DFT results

Crystal & Symmetry & System & Method & Remark & Result \\
\hline
amorphous InGaZnO4 & - & In atom (with a share of the trapped electrons; neighbours O at 2.17, 2.22 and 2.23 Å; nearest metal Zn at 2.58 Å; 1.42 Å from the defect) at an O vacancy holding one H (charge -1; as H on metal; the missing O was bonded to 1 In and 3 Zn; nearest metals In at 1.4 Å, Zn at 2.2 Å, Zn at 2.4 Å, Zn at 3.0 Å and In at 3.2 Å) & LAK ΔSCF on r²SCAN geometries & not checked against measurements; a learned potential made the glass; metals trap two of the electrons, and in HSE06 such forms are almost never as stable as charge +1; includes a lasting rearrangement of the glass; without the cell's charged background, about 0.2 eV higher per unit of positive charge & In 3d core-level binding energy shift relative to the In average in the defect-free film -0.32 eV \\
HCN adsorbate on the Si/Ti-terminated Ti$_5$Si$_3$(0001) facet & - & - & r²SCAN+rVV10//rev-vdW-DF2 & the same calculation in rev-vdW-DF2 missed its lab check on binding energies; run without spin, with rev-vdW-DF2's change with spin added; the program warned about an electronic state & adsorption free energy in the harmonic approximation at 200 °C and 10 Pa -3.14 eV; adsorption free energy in the harmonic approximation at 300 °C and 10 Pa -2.87 eV; adsorption free energy in the harmonic approximation at 400 °C and 10 Pa -2.61 eV \\
Pt2CdZn & P4/mmm & - & r²SCAN + SOC + Boltzmann transport & the same calculation in r2SCAN missed its lab check & ρ$_{ph}$ along the a axis at 295 K 4.36 micro-ohm cm; electrical resistivity due to phonon scattering at 295 K, current along c 3.16 micro-ohm cm; orientationally averaged phonon-limited resistivity at 295 K 3.87 micro-ohm cm \\
zirconium monovacancy on the mixed aluminum–zirconium termination of CrB-type ZrAl(111) & - & most stable termination, unreconstructed & RPBE & the same calculation in r2SCAN missed its lab check on pure metals' adatoms; its lowest form is Al vacancy plus Al on Zr's site; a lower path may exist; uses lower magnetic states in which it wasn't relaxed & migration barrier perpendicular to [10$\bar{1}$] 1.86 eV; total activation energy of diffusion (E$_{form}$ + E$_{mig}$), direction perpendicular to [10$\bar{1}$], stoichiometric crystal at 300 °C 2.63 eV; saddle-point energy for migration across [10$\bar{1}$] relative to the path's lowest metastable state 1.60 eV \\
the reaction C2H5* + O* → CH3CH* + OH* on Rh(111) & - & - & optB88-vdW//rev-vdW-DF2 & not checked against measurements & reaction energy E$_{rxn}$, non-interacting separate adsorbates 0.07 eV \\
monoclinic ZrO2 & P21/c & Cu on Zr's site, charge +1, spin 1, about C1 symmetry, nucleus: Cu with 4 O at 1.80 to 1.84 Å, part of the defect, 1.84 Å from the atom with the most spin & HSE06 & a lower, rearranged state exists & Voronoi spin population of the atom 0.005 electrons; integrated s spin density inside the atomic PAW sphere -0.004 electrons; p contribution to the site's PAW-sphere spin magnetisation -0.004 electrons; d-projected spin magnetization within the atom's PAW sphere 0.014 electrons \\
bare RuAl (110) substrate & - & C atom (bonded to H and 2 C, and to Ru of the surface) of intact adsorbed acetylacetone (enol), at a coverage of 1.00/nm² & PBEsol ΔSCF on r²SCAN+rVV10 geometries & its lab check passed, but had no case like this & binding energy of the C 1s photoemission line (zero at the Fermi level, calibrated using one measured line) 284.41 eV \\
clean Cu(111) & - & reaction HfCp(NMe2)3 → Hf(C5H5)(NMe2)2* + NMe2* (HfCp(NMe2)3 = (cyclopentadienyl)tris(dimethylamido)hafnium) at a full inhibitor layer of ethanol (bound by EtOH → C2H5O* + ½ H2; 4.7 per nm²), cell footprint 1.48 nm² & optB88-vdW//r²SCAN+rVV10 & not checked against measurements; a surface atom is drawn up, over an unknown barrier; includes a rearrangement of the surface; the inhibitors move aside, over an unknown barrier & ΔE, separated reactants → adsorbed products -0.04 eV \\
gas-phase dissociative ionization e⁻ + MoCl3(NEt2) → MoCl3⁺ + NEt2 + 2 e⁻ & - & - & B2GP-PLYP-D3(BJ)//ωB97X-D3(BJ) & not checked against measurements & 0 K thermochemical threshold energy 12.03 eV \\
CH$_2$CH* → C$_2$H$_2$* + H* on the Si-terminated (10$\bar{1}$1) surface of hexagonal MoSi$_2$ & - & - & rev-vdW-DF2 & the saddle has no imaginary mode on a rigid slab; the barrier may be too low, as DFT didn't follow the whole path & length of the breaking C-H bond in the transition state 1.84 angstrom; transition-state net Bader charge of the adsorbate -1.99 e; zero-point energy correction to the forward activation energy -0.19 eV \\
CH$_3$CH(CH$_3$)OH(ads) → CH$_3$CH(CH$_3$)O(ads) + H(ads) on the W(110) surface & - & - & harmonic transition-state theory on rev-vdW-DF2 & this method missed its lab check on barriers & log₁₀ of the forward rate constant k$_f$ (s⁻¹) at 200 °C 11.2; log₁₀ of the forward rate constant k$_f$ (s⁻¹) at 300 °C 11.5; log₁₀ of the forward rate constant k$_f$ (s⁻¹) at 400 °C 11.6; log10 of the reverse rate coefficient in s⁻¹ per surface site at 300 °C, for unit coverages of the reacting species -2.2; log10 of the reactive sticking coefficient at 300 °C 0.0 \\
gas-phase reaction InH2(NCO) → InH2 + NCO & - & - & CCSD(T)//PBE0-D3(BJ) & not checked against measurements & BDE_298 396.7 kJ/mol \\